DFT results

crystal, space group, case, theory, remark, A_iso(¹⁷⁷Hf) [MHz], ¹⁷⁷Hf dipolar HFC A_dip (A∥ = A_iso + 2A_dip) [MHz]
monoclinic HfO2, P21/c, "S on O's site next to Zr on Hf's site, charge -1, spin 1/2, on the O site with 3 Hf at a mean 2.08 Å, about C1 symmetry, nucleus: Hf with 7 O at 2.05 to 2.26 Å, 5.6 Å from the atom with the most spin", HSE06, hardly checked against measurements for such a metal; the isotropic part lacks core polarization, 6.50, -0.16